| crystal | system | method | remark | result |
|---|---|---|---|---|
| gas-phase dissociative ionization e⁻ + Ta(NtBu)Cl3 → Ta(NtBu)Cl2 + Cl⁺ + 2 e⁻ | - | PBE0-D3(BJ)//ωB97X-D3(BJ) | not checked against measurements | thermochemical threshold energy at 0 K 17.88 eV |
| CF2 on a-SiO2 with 2.1 OSiMe3 and 2.1 OH per nm² | molecular adsorption, coverage 0.69 nm⁻² | r2SCAN+rVV10 | one small patch, and a learned potential made the glass; the surface is metastable, as it has a lower form; at best metastable, as a reacted form is lower in r2SCAN+rVV10 | deformation energy of the surface 0.08 eV; deformation energy of the adsorbate 0.00 eV; interaction energy of the deformed adsorbate and surface -0.41 eV; nonlocal dispersion term of the adsorption energy -0.18 eV; zero-point energy change on adsorption 0.04 eV; highest harmonic wavenumber of the adsorbate 1232 cm-1 |